formula, symmetry, system, theory, remark, result
tetragonal lanthanum vanadate, -, "hydrogen at the oxygen position, dopant: H, 12.5%", PBEsol+U, -, net spin magnetic moment per cell 1 μ_B; maximum spin magnetic moment on a single atom 0.979 μ_B
W4SSe6Te, P3m1, -, r2SCAN+D3(BJ), -, a 3.309 Å; c 26.27 Å
wurtz-stannite Ag2CdSiS4, -, "tin at the silicon position, site fraction 1/4", HSE, -, a 7.794 Å; b lattice parameter 7.121 Å; c 6.653 Å; ⟨d⟩ from the doped site to its 4 NNs 2.396 Å; volume change per atom 2.509 %
Sc2BiSe, R3m, "neutral selenium vacancy defect, relative to the pure elements, supercell of 28 atoms", GGA-PBEsol, -, formation energy E_f 4.3 eV
CsCdTlCl6, P312, "neutral Cl vacancy, 27-atom cell, from the pure elements", r2SCAN+rVV10, -, formation energy E_f 2.0 eV
HfTi4C2N3, I4mm, "(110) facet, film thickness 8.6 Å", HSE, doubtful: it includes the strain energy of another functional's geometry, E_surf 1.5 J/m^2
Pd4Ni5, I4/mmm, -, DFT-LDA, -, calculated E_g 0.0 eV
Cs2Ca2H2Cl3F, Fmmm, -, GGA-PBEsol, -, direction-averaged optical dielectric constant 3.000; polarization-averaged long-wavelength refractive index 1.732